At the r²SCAN level, MgCdS2 (R3m) shows an electron effective mass m* of 0.22 m_e.